Calculated properties

Crystal; Method; Remark; Result
substitutional Ag on the Mo site in freestanding 2H-MoTe2 monolayer; rev-vdW-DF2; not checked against measurements; formation energy when neutral (from fcc Ag and bcc Mo) 3.79 eV
vanadium on In's site in free-standing monolayer InSe; rev-vdW-DF2; not checked against measurements; formation energy when neutral (from bcc V and solid In) 1.14 eV
an adatom of Pt on free-standing monolayer 1T-ZrSe2; rev-vdW-DF2; not checked against measurements; formation energy when neutral (from fcc Pt) 0.89 eV
free-standing 2H-WS2 monolayer containing Si_W beside V_S; HSE06; not checked against measurements; formation energy when neutral (from diamond-structure Si, bcc W and α-S) 5.69 eV
free-standing 1T-HfS2 monolayer with W replacing Hf beside a V_S; HSE06; "depends on the cell's size; a lower bound, as the guest's own compounds aren't counted; not checked against measurements"; "formation energy when neutral (Hf-rich, with W from bcc W) 4.83 eV; formation energy when neutral (S-rich, with W from bcc W) 2.18 eV"
adsorbed fluorine atom on freestanding single-layer WSe2 (2H phase) under a biaxial tensile strain of 4%; rev-vdW-DF2; not checked against measurements; formation energy when neutral (from F2 gas) -0.77 eV
Sb_S defect in a free-standing GaS monolayer; rev-vdW-DF2; not checked against measurements; formation energy when neutral (from solid Sb and α-S) 2.65 eV
Se at the S position paired with a vacancy of S across the layer in a free-standing 2H-MoS2 monolayer; r2SCAN+rVV10; not checked against measurements; formation energy when neutral (from solid Se and α-S) 3.41 eV
substitutional CH on the S site in freestanding single-layer 1T-PtS2; r2SCAN+rVV10; not checked against measurements; formation energy when neutral (from graphite, H2 gas and α-S) 2.97 eV
cesium ad-atom on a free-standing single sheet of hexagonal BN; r2SCAN+rVV10; "the electrons may not be bound; not checked against measurements"; formation energy when neutral (from bcc Cs) 0.52 eV
substitutional CH on the Se site in freestanding single-layer 1T-HfSe2; rev-vdW-DF2; "depends on the cell's size; a lower bound, as the guest's own compounds aren't counted; not checked against measurements"; "formation energy when neutral (Hf-rich, with C from graphite and H from H2 gas) 0.58 eV; formation energy when neutral (Se-rich, with C from graphite and H from H2 gas) 2.49 eV"
CO on Se's site in free-standing monolayer 1T-PtSe2; r2SCAN+rVV10; "depends on the cell's size; a lower bound, as the guest's own compounds aren't counted; not checked against measurements"; "formation energy when neutral (Pt-rich, with C from graphite and O from O2 gas) -0.16 eV; formation energy when neutral (Se-rich, with C from graphite and O from O2 gas) 0.37 eV"
adatom of F on free-standing puckered monolayer GeSe; r2SCAN+rVV10; not checked against measurements; formation energy when neutral (from F2 gas) -2.55 eV
F_ad on the S-terminated surface of free-standing monolayer WSSe (Janus 2H); r2SCAN+rVV10; not checked against measurements; formation energy when neutral (from F2 gas) -0.51 eV